Computed values

rhombohedral LiCu3S3 [R-3]
functional: r2SCAN
B0: 52 GPa

BaInAlSe4 [P4/nbm]
functional: HSE06
calculated Eg (direct): 2.93 eV
calculated Eg (with SOC): 2.43 eV

monoclinic CdAlSbS [Cc]
functional: r2SCAN+rVV10
formation energy from the elements: -0.53 eV atom⁻¹

orthorhombic ErWB4 [Pbam]
functional: r2SCAN
formation energy from the elements: -0.66 eV atom⁻¹